the fourth transition state in the aqueous cleavage of the Si-O bond of SiF3-OSi(OH)3 (a cluster model of SiO2) by H3PO4, 2 further explicit waters, etchant at 1 mol/L, associative path; at this point: Si-O breaks / ωB97M-V/SMD//B3LYP-D4 (remark: the vibrations don't confirm a saddle) / Wiberg index of the scissile Si–O bond to the leaving group 0.11 / partial charge on the central Si from IAO population analysis 2.00 e / intrinsic atomic orbital (IAO) charge of the departing oxygen -0.87 e
second transition state in the aqueous cleavage of the Si-O bond of Si(CH3)(OH)2-OSi(OH)3 (a cluster model of a low-k organosilicate) by HO2⁻ (keeping its O-O bond), 3 further explicit waters, etchant at 1 mol/L, associative path; at this point: Si-O breaks and H transfer / ωB97M-V/SMD//B3LYP-D4 / Wiberg index of the scissile Si–O bond to the leaving group 0.21 / partial charge on the central Si from IAO population analysis 1.78 e / intrinsic atomic orbital (IAO) charge of the departing oxygen -1.05 e
the first transition state in the aqueous cleavage of the Si-O bond of Si(OSiH3)(OH)2-OSiH3 (a cluster model of SiO2) by HF2⁻, no further explicit waters, etchant at 1 mol/L, associative path; at this point: Si-F forms / ωB97M-V/SMD//B3LYP-D4 / Wiberg index of the scissile Si–O bond to the leaving group 0.62 / partial charge on the central Si from IAO population analysis 1.91 e / intrinsic atomic orbital (IAO) charge of the departing oxygen -1.03 e / WBI of the forming Si–F bond 0.23
transition state in the aqueous cleavage of the Si-O bond of Si(C2H5)(CH3)2-OSiH3 (a cluster model of a silylated oxide or low-k film) by water (helped by H3PO4), 3 further explicit waters, etchant at 1 mol/L, direct path with no adduct; at this point: Si-O forms, Si-O breaks and 2 H transfers / ωB97M-V/SMD//B3LYP-D4 / Wiberg index of the scissile Si–O bond to the leaving group 0.20 / partial charge on the central Si from IAO population analysis 1.50 e / intrinsic atomic orbital (IAO) charge of the departing oxygen -0.88 e / WBI of the forming Si–O bond 0.43
transition state in the aqueous cleavage of the Si-O bond of Si(CH=CH2)(CH3)2-OSiH3 (a cluster model of a silylated oxide or low-k film) by water, 3 further explicit waters, in pure water, direct path with no adduct; at this point: Si-O forms, Si-O breaks and 4 H transfers / ωB97M-V/SMD//B3LYP-D4 / Wiberg index of the scissile Si–O bond to the leaving group 0.33 / partial charge on the central Si from IAO population analysis 1.49 e / intrinsic atomic orbital (IAO) charge of the departing oxygen -1.01 e / WBI of the forming Si–O bond 0.51
first transition state in the aqueous cleavage of the Si-O bond of Si(OH)3-OB(OH)3⁻ (a cluster model of borosilicate glass) by HF with HCl, 3 further explicit waters, etchant at 1 mol/L, its parts already together, associative path; at this point: Si-F forms / ωB97M-V/SMD//B3LYP-D4 / Wiberg index of the scissile Si–O bond to the leaving group 0.71 / partial charge on the central Si from IAO population analysis 1.90 e / intrinsic atomic orbital (IAO) charge of the departing oxygen -0.89 e / WBI of the forming Si–F bond 0.25
transition state 2 of the aqueous-phase Si(OH)<sub>2</sub>F-OSiH<sub>3</sub> + H<sub>3</sub>PO<sub>4</sub> reaction (Si–O scission, cluster model of SiO<sub>2</sub>), 6 further explicit waters, etchant at 1 mol/L, associative path; at this point: H transfer / ωB97M-V/SMD//B3LYP-D4 / Wiberg index of the scissile Si–O bond to the leaving group 0.43 / partial charge on the central Si from IAO population analysis 1.91 e / intrinsic atomic orbital (IAO) charge of the departing oxygen -0.93 e
the fourth transition state in the aqueous cleavage of the Si-O bond of SiF3-OZr(OH)3 (a cluster model of a silicate of Zr) by HF with H3O⁺, 3 further explicit waters, etchant at 1 mol/L, its parts already together, associative path; at this point: Si-O breaks and H transfer / ωB97M-V/SMD//B3LYP-D4 / Wiberg index of the scissile Si–O bond to the leaving group 0.10 / partial charge on the central Si from IAO population analysis 2.03 e / intrinsic atomic orbital (IAO) charge of the departing oxygen -0.78 e
first intermediate in the aqueous cleavage of the Si-O bond of SiF3-OAl(OH)3⁻ (a cluster model of a silicate of Al) by acid hydrolysis with H3O⁺, 3 further explicit waters, etchant at 1 mol/L, associative path; at this point: adduct / ωB97M-V/SMD//B3LYP-D4 / Wiberg index of the scissile Si–O bond to the leaving group 0.78 / partial charge on the central Si from IAO population analysis 1.98 e / intrinsic atomic orbital (IAO) charge of the departing oxygen -1.08 e
second transition state in the aqueous cleavage of the Si-O bond of SiF3-OTi(OH)3 (a cluster model of a silicate of Ti) by water, 3 further explicit waters, in pure water, associative path; at this point: H transfer / ωB97M-V/SMD//B3LYP-D4 / Wiberg index of the scissile Si–O bond to the leaving group 0.53 / partial charge on the central Si from IAO population analysis 2.01 e / intrinsic atomic orbital (IAO) charge of the departing oxygen -0.86 e
the third transition state in the aqueous cleavage of the Si-O bond of Si(OH)3-OH by water (helped by F⁻), 3 further explicit waters, etchant at 1 mol/L, associative path; at this point: Si-O breaks / ωB97M-V/SMD//B3LYP-D4 / Wiberg index of the scissile Si–O bond to the leaving group 0.24 / partial charge on the central Si from IAO population analysis 1.89 e / intrinsic atomic orbital (IAO) charge of the departing oxygen -0.74 e
intermediate in the aqueous cleavage of the Si-O bond of SiH(GeH3)2-OH (a cluster model of SiGe) by OH⁻, 3 further explicit waters, etchant at 1 mol/L, associative path; at this point: adduct / ωB97M-V/SMD//B3LYP-D4 / Wiberg index of the scissile Si–O bond to the leaving group 0.58 / partial charge on the central Si from IAO population analysis 1.11 e / intrinsic atomic orbital (IAO) charge of the departing oxygen -0.86 e